Within PBE+D3(BJ), VNbSe₄ (P6̄m2) (+1.6% biaxial strain in the (0001) plane) is found to have a density of states within about 0.2 eV of the Fermi level of 0.578 states/eV per atom, a spin polarisation near the Fermi level of -18.21 %, a largest spin moment on one atom of 0.927 μB, an energy relative to the unstrained cell of 5.412 meV/atom and a mean in-plane stress, positive in tension of 2.822 GPa.